At the LAK on r2SCAN geometries level, a Ga atom (bonded to 4 O at 1.81 to 1.87 Å) (the higher in coupling of 2 such) in amorphous InGaZnO4 (defect-free, quenched sample 5) (remark: such values missed their lab check; a learned potential made the glass) shows a NQCC C_Q for Ga-71 of 16.8 MHz.